{"formula": "a Ge dangling bond (backed by three Ge) near the interface of GeO2 on Ge(001)", "case": "0.9 Å into the Ge from interface 1, total charge 0, reaction: Ge• + HF → Ge-F + H", "xc": "LC-ωPBE", "remark": "one path at one site in one model; not checked against measurements", "energy of the reaction-path starting point relative to the neutral dangling bond and HF at infinite separation [eV]": -0.14, "EFS relative to neutral DB + HF(g) [eV]": 1.41, "asymptotic reaction energy (separated reactants to separated products) [eV]": 1.32}
{"formula": "trivalent silicon defect bonded to three oxygen atoms near the SiO₂/Si(001) interface in model 3", "case": "3.6 Å into the amorphous SiO2 from interface 2, total charge 0, reaction: Si• + HF → Si-F + H", "xc": "HISS", "remark": "one path at one site in one model; the released atom ends up bonded, not free; not checked against measurements", "energy of the reaction-path starting point relative to the neutral dangling bond and HF at infinite separation [eV]": -0.37, "asymptotic reaction energy (separated reactants to separated products) [eV]": -1.14}